Calculated properties

| crystal | space group | case | method | result |
|---|---|---|---|---|
| Sn$_5$Te$_6$ | C2/m | temperature: 300 | DFT (PBEsol) | share of the heat-carrying phonons' scattering that is by four-phonon collisions at 300 K by the Boltzmann equation in PBEsol 13.0 %; free path beyond which half of the heat is carried at 300 K by the Boltzmann equation in PBEsol 12.9 nm |
| NaCrP2S6 | P21/c | - | DFT (r2SCAN) | depth of absorption at 30.4 nm by TDDFT 149.1 nm; depth of absorption at 58.4 nm by TDDFT 16.2 nm; reflectance at 30.4 nm by TDDFT 0.16 %; reflectance at 58.4 nm by TDDFT 9.4 % |
| NiAs-type titanium monoantimonide | P6$_3$/mmc | - | HSE06 with spin-orbit coupling | band gap by HSE06 with spin-orbit coupling 0.00 eV |
| CoHf$_2$ | Fd$\bar{3}$m | - | DFT (r2SCAN) | bulk modulus 142 GPa |
| MnNiDy$_2$O$_6$ | P2$_1$/c | - | r²SCAN+U | formation energy -2.90 eV per atom |
| LiScO2 | I41/amd | - | Boltzmann equation in r²SCAN | share of the lattice thermal conductivity that is tunnelling between modes at 300 K by the Boltzmann equation in r2SCAN 11.59 %; ratio of the best direction's lattice thermal conductivity to the worst's at 300 K by the Boltzmann equation in r2SCAN 1.05; lattice thermal conductivity in its worst direction at 300 K by the Boltzmann equation in r2SCAN 5.65 W/(m K); mean width of the phonons, as a share of their frequency, in r2SCAN at 300 K 6.3 %; mean lattice thermal conductivity in r2SCAN at 300 K 5.82 W/(m K) |
| In$_7$Te$_{10}$ | R32 | temperature: 300, grain: 50 | Boltzmann equation in PET-OMat, on a structure that the potential relaxed and DFT didn't | share of the lattice thermal conductivity that is tunnelling between modes at 300 K by the Boltzmann equation in a learned potential 11.00 %; share of the heat-carrying phonons' scattering that is by four-phonon collisions at 300 K by the Boltzmann equation in a learned potential 15.0 %; free path beyond which half of the heat is carried at 300 K by the Boltzmann equation in a learned potential 74.8 nm; lattice thermal conductivity along a at 300 K by the Boltzmann equation in a learned potential 0.50 W/(m K); lattice thermal conductivity along b at 300 K by the Boltzmann equation in a learned potential 0.50 W/(m K); lattice thermal conductivity along c at 300 K by the Boltzmann equation in a learned potential 0.91 W/(m K) |
| RuNb$_4$Ta$_4$(21$\bar{3}$1) surface | R3 | - | r²SCAN+rVV10 | surface energy 3.07 J/m² |
| Co(SCN)2 | C2/m | - | DFT (r2SCAN) | bulk modulus 20 GPa |
| sodium indate | R$\bar{3}$m | - | AMSET without the carriers' screening of phonons (r²SCAN's bands fitted to HSE06's, with spin-orbit coupling) | mobility of holes at 600 K by AMSET 1 cm²/(V s); peak power factor with holes at 600 K by AMSET 8.1 μW/(cm K²); Seebeck coefficient with 10¹⁹ holes per cm³ at 600 K by AMSET 663 μV/K; peak figure of merit with holes at 600 K for an assumed lattice 0.45; mobility of holes at 600 K by AMSET along the second-best axis 1 cm²/(V s); rate at which polar phonons scatter holes in the pure crystal at 600 K 643.2 per ps |
| zircon-type scandium orthoarsenate | I4$_1$/amd | - | DFT (r2SCAN) | formation energy -2.47 eV per atom |
| MgNi3Si2 | P63/mmc | - | DFT (PBEsol) | shear modulus 72 GPa; Young's modulus 185 GPa |
| FeAgCl$_5$ | C2/c | - | r²SCAN+rVV10 | net magnetic moment 0.00 μB per atom |
| Zn$_2$GeSiAs$_4$ | I$\bar{4}$ | - | r²SCAN's bands fitted to HSE06's (with spin-orbit coupling) | band gap of the bands used, in HSE06 with spin-orbit coupling 1.34 eV |
| Zn$_4$CdS$_5$ | P3m1 | - | Boltzmann equation in the hybrid HSE06 | share of the lattice thermal conductivity that is tunnelling between modes at 300 K by the Boltzmann equation in HSE06 1.30 %; ratio of the best direction's lattice thermal conductivity to the worst's at 300 K by the Boltzmann equation in HSE06 1.71; lattice thermal conductivity in its worst direction at 300 K by the Boltzmann equation in HSE06 8.30 W/(m K); mean width of the phonons, as a share of their frequency, at 300 K by the Boltzmann equation in HSE06 1.86 %; mean lattice thermal conductivity in HSE06 at 300 K 12.2 W/(m K) |
| C4A3 | I$\bar{4}$3m | - | r²SCAN+U | calculated band gap 4.51 eV |